Simulation summary

Formula & Case & Functional & Remark & Result \\
\hline
low-density a-InGaZnO₄ (ρ = 4.75 g/cm³) & In atom (bonded to 6 O at 2.15 to 2.32 Å), melt-quench model no. 7, without defects & r2SCAN with semicore states & such values missed their lab check, which had only other elements; a learned potential made the glass & ¹¹⁵In NQCC (C_Q) -173 MHz \\
amorphous InGaZnO_x (In/Ga/Zn molar ratio 4/1/1) & In atom (bonded to 6 O; 2.97 Å from the defect) at interstitial H (charge -1; as a hydroxyl; nearest metals In at 2.5 Å, Zn at 2.6 Å, In at 2.7 Å, In at 2.7 Å and In at 3.0 Å) & LAK on r2SCAN geometries & such values missed their lab check, which had only other elements; a learned potential made the glass; it may ionize in a larger cell; metals trap two of the electrons, and in HSE06 such forms are almost never as stable as charge +1 & ¹¹⁵In NQCC (C_Q) -117 MHz \\
amorphous In-Ga-Zn oxide (In:Ga:Zn = 3:1:2) & In atom (bonded to 6 O; to 5 O without the defect; 3.96 Å from the defect) at an O vacancy (charge 0; the missing O was bonded to 1 In, 1 Ga and 2 Zn; nearest metals In at 1.4 Å, Zn at 1.8 Å, Zn at 2.6 Å, Ga at 3.0 Å and Ga at 3.6 Å) & HSE06 on r2SCAN geometries & such values missed their lab check, which had only other elements; a learned potential made the glass & ¹¹⁵In NQCC (C_Q) 147 MHz \\
amorphous InGaZnO_x (In/Ga/Zn molar ratio 5/1/6) & In atom (bonded to 5 O; 3.59 Å from the defect) at an O vacancy holding one H (charge -1; as H on metal; the missing O was bonded to 1 In and 3 Zn; nearest metals Zn at 1.6 Å, Zn at 1.8 Å, In at 2.0 Å, Zn at 2.2 Å and Zn at 3.1 Å) & HSE06 on r2SCAN geometries & such values missed their lab check, which had only other elements; a learned potential made the glass; it may ionize in a larger cell; metals trap two of the electrons, and in HSE06 such forms are almost never as stable as charge +1 & ¹¹⁵In NQCC (C_Q) -220 MHz \\
a-In-Ga-O (cation ratio In:Ga = 3:1) & In atom (bonded to 6 O; 3.74 Å from the defect) at an O vacancy holding two H (charge +2; as one H on metal and a hydroxyl; the missing O was bonded to 1 In and 2 Ga; nearest metals Ga at 1.7 Å, Ga at 2.2 Å, In at 2.4 Å, In at 3.2 Å and Ga at 3.4 Å) & LAK on r2SCAN geometries & such values missed their lab check, which had only other elements; a learned potential made the glass; includes a lasting rearrangement of the glass & ¹¹⁵In NQCC (C_Q) -228 MHz \\
amorphous InGaZnO_x (In/Ga/Zn molar ratio 5/1/3) & In atom (bonded to 5 O; 3.33 Å from the defect) at interstitial H (charge +1; as a hydroxyl; nearest metals In at 2.5 Å, In at 2.6 Å, In at 2.7 Å, In at 2.7 Å and In at 3.0 Å) & LAK on r2SCAN geometries & such values missed their lab check, which had only other elements; a learned potential made the glass; the sign means little, as η is near 1 & ¹¹⁵In NQCC (C_Q) -215 MHz \\
amorphous-phase In₂O₃ & In atom (bonded to 4 O; 3.92 Å from the defect) at interstitial H (charge +1; as a hydroxyl; nearest metals In at 2.7 Å, In at 2.7 Å, In at 2.7 Å, In at 2.8 Å and In at 2.9 Å) & r²SCAN & such values missed their lab check, which had only other elements; a learned potential made the glass & ¹¹⁵In NQCC (C_Q) 96 MHz; asymmetry parameter of the nuclear quadrupole interaction 0.59 \\
amorphous InGaZnO_x (In/Ga/Zn molar ratio 2/1/1) & In atom (bonded to 5 O and 1 H; to 6 O without the defect; 2.03 Å from the defect) at an O vacancy holding one H (charge -1; as H on metal; the missing O was bonded to 1 In and 2 Ga; nearest metals Ga at 1.8 Å, In at 2.1 Å, Ga at 2.7 Å, In at 3.2 Å and Zn at 3.3 Å) & HSE06 on r2SCAN geometries & such values missed their lab check, which had only other elements; a learned potential made the glass; it may ionize in a larger cell; metals trap two of the electrons, and in HSE06 such forms are almost never as stable as charge +1; includes a lasting rearrangement of the glass & ¹¹⁵In NQCC (C_Q) -300 MHz \\
amorphous In-Ga-Zn oxide (In:Ga:Zn = 10:1:1) & In atom (bonded to 6 O; 3.71 Å from the defect) at an O vacancy (charge +2; the missing O was bonded to 3 In; nearest metals In at 2.1 Å, In at 2.3 Å, In at 2.5 Å, In at 2.9 Å and In at 3.4 Å) & HSE06 on r2SCAN geometries & such values missed their lab check, which had only other elements; a learned potential made the glass & ¹¹⁵In NQCC (C_Q) 142 MHz \\
amorphous InGaZnO_x (In/Ga/Zn molar ratio 4/2/3) & In atom (bonded to 5 O; 3.25 Å from the defect) at interstitial H (charge +1; as a hydroxyl; nearest metals Zn at 2.2 Å, Zn at 2.6 Å, In at 2.6 Å, In at 2.7 Å and In at 2.8 Å) & HSE06 on r2SCAN geometries & such values missed their lab check, which had only other elements; a learned potential made the glass & ¹¹⁵In NQCC (C_Q) 181 MHz \\
amorphous In-Ga-Zn oxide (In:Ga:Zn = 1:1:2) & In atom (neighbours O at 2.10, 2.13, 2.14, 2.20 and 2.31 Å; nearest metal Ga at 3.01 Å; 2.21 Å from the defect) at an O vacancy (charge +2; the missing O was bonded to 1 In and 2 Ga; nearest metals In at 2.2 Å, Ga at 3.0 Å, Ga at 3.0 Å, Zn at 3.1 Å and Ga at 3.4 Å) & r²SCAN & such values missed their lab check, which had only other elements; a learned potential made the glass & ¹¹⁵In NQCC (C_Q) 241 MHz; asymmetry parameter of the nuclear quadrupole interaction 0.80 \\
a-In-Zn-O (cation ratio In:Zn = 2:1) & In atom (bonded to 6 O at 2.09 to 2.42 Å), melt-quench model no. 2, without defects & r²SCAN & such values missed their lab check, which had only other elements; a learned potential made the glass & ¹¹⁵In NQCC (C_Q) 189 MHz; asymmetry parameter of the nuclear quadrupole interaction 0.77 \\
a-In-Zn-O (cation ratio In:Zn = 1:5) & In atom (bonded to 5 O; 3.43 Å from the defect) at an O vacancy (charge +2; the missing O was bonded to 4 Zn; nearest metals Zn at 1.9 Å, Zn at 2.0 Å, Zn at 2.1 Å, Zn at 2.5 Å and Zn at 2.9 Å) & LAK on r2SCAN geometries & such values missed their lab check, which had only other elements; a learned potential made the glass & ¹¹⁵In NQCC (C_Q) 190 MHz \\